With r2SCAN meta-GGA, we obtain for TiN (No. 225) (stretched along [111] with all other stress components relaxed to a constant 2 GPa hydrostatic tension, stress and strain in excess of their hydrostatic values) (remark: past the first instability in r2SCAN) a strain enthalpy (at 45% tensile strain) of 1829.5 meV/atom and a strain enthalpy (at 47.5% tensile strain) of 1977.9 meV/atom.
Calculations on a single gas-phase pair of neutral Ne and Sb atoms (best candidate found for the electronic ground state) with scalar-relativistic r2SCAN yield a highest occupied orbital energy (3 Å apart) of -5.63 eV and a highest occupied orbital energy (3.25 Å apart) of -5.73 eV.
Calculations on Pb adatom on a free-standing h-BN monolayer with a 21.8° 5-7 grain boundary with B-B bonds with rev-vdW-DF2 on r2SCAN+rVV10 geometries (remark: the same calculation in r2SCAN+rVV10 missed its lab check) yield a binding energy (at its deepest site, against the free atom, positive if bound) of 0.67 eV, an energy relative to the free atom (at the transition state for passing through) of 6.26 eV, an energy relative to an adatom on the pristine sheet (at its deepest site) of -0.18 eV and an energy relative to an adatom on the pristine sheet (at the transition state for passing through) of 6.74 eV.
With r2SCAN+rVV10, we obtain for a gain peak (mostly the Si-H stretch of SiH bonded to Ge and two Si) in the infrared difference spectrum (after less before, reacting groups only, field normal to the surface, 20 cm-1 line width) of the step H* + H* → H2(g) (at two bonded surface atoms (Ge-H and Ge-H)) on hydrogen-covered silicon (110) (cell area 1.3 nm²) (remark: not checked against measurements; this method's intensities are noisy on Si and Ge, and weak ones by twofold or more; the product may have lower forms) an infrared intensity gained (per cell, as that of one line of the same height) of 11 km/mol.
With optB88-vdW//rev-vdW-DF2, we obtain for CH2CO adsorbed on Ru(0001) (remark: the same calculation in rev-vdW-DF2 missed its lab check) an adsorption energy (negative if bound) of -2.00 eV and a formation energy (against CH4(g), H2O(g) and H2(g)) of 1.78 eV.
With HSE06 hybrid DFT, we obtain for Ge on Si's site next to a vacancy of N in beta-Si3N4 (P63/m) (charge 0, spin 1/2, on the N site with 3 Si at a mean 1.73 Å, about Cs symmetry, nucleus: Ge with 3 N at 1.90 to 1.95 Å, part of the defect, 2.71 Å from the atom with the most spin) (remark: the isotropic part lacks core polarization) a principal ⁷³Ge hyperfine value (smallest in size) of 70.8 MHz, a principal ⁷³Ge hyperfine value (middle in size) of 85.5 MHz and a principal ⁷³Ge hyperfine value (largest in size) of 89.3 MHz.
Calculations on Si on As's site next to a vacancy of As in zinc-blende GaAs (F-43m) (charge +2, atom: As with 4 Ga at 2.39 to 2.50 Å, 4.0 Å from the defect) with r2SCAN ΔSCF (remark: such values missed their lab check; one k-point can split like atoms by about 0.3 eV) yield a core-level As 3d binding-energy shift (relative to the perfect crystal) of 0.61 eV, an initial-state part of the As 3d shift (relative to the perfect crystal) of 0.63 eV and a final-state (screening) part of the As 3d shift (relative to the perfect crystal) of -0.02 eV.
With transition-state theory on rev-vdW-DF2//r2SCAN+rVV10, we obtain for the reaction O-H* + SiMe3(NMe2) → O-SiMe3* + HNMe2 (SiMe3(NMe2) = (dimethylamino)trimethylsilane) on disordered RuO2/Ru(0001) with 3.8 OH nm⁻², a stand-in for ruthenium's native oxide (in-plane cell area 1.57 nm², pressure of the gas 10 Pa) (remark: this method missed its lab check on sticking probabilities; a structure isn't fully relaxed; includes a change of the surface's moments; includes a rearrangement of the surface; its electronic state is in doubt; one patch of a glass that a learned potential made; other bonds change too; with estimated vibrations) a log10 of the net rate per site in s⁻¹, ignoring competing reactions (150 °C) of 2.5, a log10 of the net rate per site in s⁻¹, ignoring competing reactions (250 °C) of 1.9, a log10 of the net rate per site in s⁻¹, ignoring competing reactions (350 °C) of 1.5 and a log10 of the net rate per site in s⁻¹, ignoring competing reactions (450 °C) of 1.2.
Calculations on C on O's site in β-Ga2O3 (C2/m) (on the O site with 3 Ga neighbours at a mean 1.91 Å, net spin 0 μB at charge +2 and 1 μB at charge +1, in a metastable form at charge +1) with HSE06 hybrid DFT (remark: one charge is never the lowest (negative U)) yield a mass-weighted displacement ΔQ between the charge states (+2/+1) of 2.91 amu^½ Å and a largest displacement of an atom between the charge states (+2/+1) of 0.21 Å.
With HSE06 on r2SCAN geometries, we obtain for an O atom (bonded to 3 Ga; 3.57 Å from the defect) at an O vacancy (charge +2; the missing O was bonded to 1 In, 2 Ga and 1 Zn; nearest metals Ga at 1.9 Å, Ga at 2.2 Å, Zn at 2.3 Å, In at 2.7 Å and Ga at 3.0 Å) in In-Ga-Zn oxide (amorphous, 2:3:1 metal atomic ratio) (remark: such values missed their lab check; a learned potential made the glass) a quadrupole coupling C_Q of ¹⁷O of 5.52 MHz.
Calculations on an O vacancy with added 2 H near the interface of amorphous HfO2 on amorphous InGaZn4O7 (1.8 Å into the amorphous InGaZn4O7 from interface 1) with r2SCAN meta-GGA (remark: one site in one model; one charge is only metastable; the glass itself may hold the carrier; its depth differs with its charge; the same calculation in HSE06 missed its lab check) yield a transition level above valence band of amorphous InGaZn4O7 (+2/0) of 2.27 eV.
With r2SCAN-D4/SMD//B3LYP-D4, we obtain for SiF3–CH3 + H3O⁺(aq) (Si–C acid hydrolysis, low-k OSG cluster model) (1 further explicit water, etchant at 1 mol/L, associative path) (remark: this method missed its lab check; a structure keeps a stray imaginary mode; with so few waters the separated reactants lie too high, so the etchant seems too reactive) a Gibbs energy of the product complex relative to the separated reactants (25 °C) of -8.2 kJ/mol.
Calculations on CaF2 (No. 225) (cubic fluorite phase, [110] tensile loading, zero lateral and shear stresses) with r2SCAN meta-GGA (remark: past the first instability in r2SCAN) yield a transverse strain (along [001], at 27.5% tensile strain) of -0.2 %, a transverse strain (along [001], at 30% tensile strain) of 0.0 % and a transverse strain (along [001], at 32.5% tensile strain) of 0.2 %.
With r2SCAN meta-GGA, we obtain for the 11 non-hydroxyl O atoms (those within 4 Å of the defect) at interstitial H (charge -1; as a hydroxyl; nearest metals Ga at 2.2 Å, Zn at 2.4 Å, Ga at 2.4 Å, In at 2.9 Å and Ga at 3.0 Å) in amorphous-phase InGaZnO4 (remark: not checked against measurements; a learned potential made the glass; metals trap two of the electrons, and in HSE06 such forms are almost never as stable as charge +1; includes a lasting rearrangement of the glass; without the cell's charged background, about 0.2 eV higher per unit of positive charge) a mean initial-state O 1s binding-energy shift (relative to the same atoms without the defect) of -0.11 eV.
With ωB97M-V//ωB97X-D3(BJ), we obtain for the gas-phase dissociative electron attachment e⁻ + P(OMe)2 → P(OMe) + OCH3⁻ (remark: not checked against measurements) a thermochemical threshold energy at 0 K of 2.16 eV.
Calculations on the gas-phase reaction (CH3)3CNH2 → CH3C(CH3)NH2 + CH3 with PBE0-D3(BJ) yield a reaction enthalpy at 298 K of 323.3 kJ/mol and a reaction entropy at 298 K and 1 bar of 180 J/(mol K).
With RPBE on rescaled r2SCAN geometries, we obtain for a freestanding 0.74 nm (10-10) film of VSi2 (No. 180) (11 atomic planes, both surfaces truncated at the Si plane 0.64 Å above the next Si plane) a density of states at the Fermi level of 0.577 states/(eV atom).
With r2SCAN+rVV10, we obtain for cubic rocksalt (B1) AlN with calcium and zirconium substituting 8.33% and 8.33% of the cations, respectively (relaxed lattice parameters and positions (zero stress), one Al40Ca4Zr4N48 SQS, no configurational averaging) an effective coordination number of Al of 5.7, a mean bond length of Al of 2.049 Å, an effective coordination number of Zr of 5.8, a mean bond length of Zr of 2.154 Å, an effective coordination number of Ca of 5.9 and a mean bond length of Ca of 2.249 Å.
With ωB97M-V/C-PCM//B3LYP-D4, we obtain for the aqueous cleavage of the Si-N bond of Si(NH2)F2-NH2 (a cluster model of silicon nitride) by OH⁻ (3 further explicit waters, etchant at 1 mol/L, associative path) (remark: this method missed its lab check) a Gibbs energy of the product complex relative to the separated reactants (25 °C) of -82.7 kJ/mol.
With PBEsol on HSE06 geometries, we obtain for interstitial H (H(i)) in ZrHfO4 (No. 7) (polar orthorhombic phase, Hf and Zr in alternate (001) planes, charge 0, spin 1/2, about C1 symmetry, nucleus: Hf with 7 O at 2.04 to 2.31 Å and 1 H at 2.41 Å, 3.37 Å from the atom with the most spin) (remark: hardly checked against measurements for such a metal; this charge is never the stable one; the isotropic part lacks core polarization) an isotropic ¹⁷⁷Hf hyperfine coupling a of -5.46 MHz and an axial ¹⁷⁷Hf hyperfine coupling b (A∥ = a + 2b) of 1.46 MHz.
With r2SCAN meta-GGA, we obtain for a Zn atom (bonded to 5 O; 2.59 Å from the defect) at an O vacancy (charge +2; the missing O was bonded to 4 Zn; nearest metals Zn at 2.2 Å, Zn at 2.6 Å, Zn at 3.0 Å, Ga at 3.1 Å and Zn at 3.2 Å) in amorphous ternary oxide containing gallium and zinc in a mole ratio of 1 to 2 (remark: such values missed their lab check; a learned potential made the glass) a quadrupole coupling C_Q of ⁶⁷Zn of 23.2 MHz and a field-gradient asymmetry η of 0.39.
With transition-state theory on HSE06-D3(BJ)//r2SCAN+rVV10, we obtain for the reaction O-H* + SiH4 → O-SiH3* + H2 on a-Al2O3 (7.2 OH/nm²) (in-plane cell area 1.11 nm², pressure of the gas 10 Pa) (remark: r2SCAN+rVV10 missed its lab check on sticking probabilities; a higher saddle may lie on the way; an unconfirmed saddle; an upper limit; from a constrained structure, not a true saddle; one patch of a glass that a learned potential made; other bonds change too; the slab has a lower form) a log10 of the reverse rate constant in s⁻¹ (250 °C) of 0.5 and a log10 of the reaction probability per collision (250 °C) of -6.8.
With r2SCAN meta-GGA, we obtain for the Σ57 [1-10](445) symmetric tilt GB in body-centered cubic tungsten (remark: not checked against measurements) a work of separation of 5.05 J/m².
With ωB97X-D3(BJ), we obtain for the product complex of the gas-phase ligand exchange Nb(CH3)3Cl2 + AlH3 → NbH(CH3)2Cl2 + AlH2(CH3) (singlet) a Cl-Al Mayer bond order (additional bond between the two reactants) of 0.67 and a total Hirshfeld charge on the first reactant's atoms of 0.01 e.
With LAK on r2SCAN geometries, we obtain for an H atom (neighbours In at 1.81 Å (which has 5 O), In at 2.22 Å (4 O), In at 2.36 Å (4 O); nearest O at 2.42 and 2.84 Å; H at 2.25 Å) at an O vacancy holding two H (charge 0; as two H on metals; the missing O was bonded to 4 In; nearest metals In at 2.1 Å, In at 2.2 Å, In at 2.2 Å, In at 2.3 Å and Zn at 3.5 Å) in amorphous ternary oxide containing indium and zinc in a mole ratio of 1 to 1 (remark: such values missed their lab check, which had only other elements; a learned potential made the glass) a quadrupole coupling C_Q of ²H of 0.058 MHz and a field-gradient asymmetry η of 0.26.
With LAK on r2SCAN geometries, we obtain for an In atom (neighbours O at 2.10, 2.11, 2.12, 2.14 and 2.18 Å; nearest metal Zn at 2.96 Å; 4.4 Å from the defect) at an O vacancy (charge +1; the missing O was bonded to 1 In and 3 Zn; nearest metals Zn at 1.8 Å, In at 2.0 Å, Zn at 2.5 Å, Zn at 2.8 Å and Zn at 3.7 Å) in amorphous In-Ga-Zn oxide (In:Ga:Zn = 5:1:6) (remark: a learned potential made the glass; it may ionize in a larger cell; this form is never the stable one in HSE06) a net s spin on the atom (in its PAW sphere) of 0.001 electrons, a net p spin on the atom (in its PAW sphere) of 0.000 electrons and a net d spin on the atom (in its PAW sphere) of 0.000 electrons.
With rev-vdW-DF2//r2SCAN+rVV10, we obtain for the reaction SiH2(NEt2)2 → SiH(NEt2)2* + H* (SiH2(NEt2)2 = bis(diethylamino)silane) at a full inhibitor layer of aniline (bound by aniline → C6H6N* + ½ H2; 2.6 per nm²) on clean Mo(110) (1.54 nm² supercell) (remark: not checked against measurements) a transition-state energy (relative to the separated reactants) of 1.02 eV and an activation barrier (from the adsorbed state) of 1.70 eV.
With r2SCAN + T-matrix and Boltzmann transport, we obtain for substitutional Sn on the In site (Sn(In)) in hexagonal InN (+1 charge state, 1 × 10²⁰ defects per cm³, excluding phonon scattering by free carriers) (remark: this method missed its lab check on dopants that give free carriers; the defect's scattering is probably a little low) a lattice thermal conductivity at 300 K (perpendicular to c) of 94.9 W/(m K) and a lattice thermal conductivity at 300 K (along c) of 102 W/(m K).
Calculations on the reaction BH2* → BH* + H* (decomposition of an adsorbed fragment; the group's H moves to a surface Si atom that is three or more bonds from its site, and its B atom bonds to a surface Si atom that is two bonds from its site) at the two atoms of one dimer (Si-BH2 and Si-H) on otherwise clean Si(001)-2×1, with one Ge atom just under the site (2.36 nm² cell) with r2SCAN+rVV10 (remark: not checked against measurements; the path was followed in a higher electronic state; the surface rearranged as it relaxed) yield a reaction energy of -0.62 eV.
With PBE0-D3(BJ)//ωB97X-D3(BJ) (ωB97X-V for some structures), we obtain for the gas-phase reaction Ru(C6H6) + Si(NH2)4 → RuH(NHSi(NH2)3)(C6H6) (second reactant: a molecular model of an amino group; surface modeled: silicon nitride) (remark: not checked against measurements; another of the model's groups binds in the highest saddle, which may lie too low) an activation enthalpy at 298 K (from separated reactants, singlet path) of -87.8 kJ/mol.
Calculations on a threefold-coordinated Ga with a dangling bond, bonded to two As and one O, near the interface of Al2O3 on the Ga-terminated GaAs(001) surface (0.8 Å into the GaAs from interface 1, the upper cation-terminated (001) face of GaAs against Al2O3, total charge 0, reaction: Ga• + H2O → Ga-OH + H) with RPBE (remark: one path at one site in one model; the released atom ends up bonded, not free; an end point may not be fully relaxed; not checked against measurements) yield an energy of the transition state relative to the neutral dangling bond alone and H2O in the gas of 1.16 eV.
Calculations on substitutional Cu on the C site (Cu(C)) in AlV2C (No. 194) with optB86b-vdW on r2SCAN geometries (remark: not checked against measurements) yield a solution energy (against bulk Cu and diamond) of 5.76 eV.